DFT results

DFT (PBEsol) predicts that monolayer CuInP₂Se₆ with a CuInP₂S₆-type structure (at -2% biaxial strain, in a form with the mobile ion in the middle plane, moved towards the other metal, on the polar form's lattice) (remark: not checked against measurements) has a ΔE relative to the polar state of 9.09 meV per 10-atom cell.